First-principles data

HSE06+D3 run on monoclinic TiSnBr6 (C2/m) finished: mean Ti-site bond distance (CN = 6) = 2.505 Å
GGA-PBEsol run on monoclinic Co3WTi (Cc) finished: mean Ti-site bond distance (CN = 6) = 2.481 Å